DFT results

Au1 F1 O2 in C2221 was studied in r2SCAN+rVV10, where its cell volume per atom equals 13 Å³/atom.

Within r2SCAN+rVV10, As2 Ba3 Pd2 in Immm is found to have a cell volume per atom of 29 Å³/atom.